Computed values

- hexagonal Nb-Au compound NbAu2 [P6/mmm, #191], Zn at the Nb position (Zn(Nb)), 1 in every 9 substituted: r²SCAN a-axis length 4.664 Å, c 2.748 Å, average distance from the dopant site to its 14 nearest neighbors 2.999 Å, relative change in mean atomic volume 0.242 %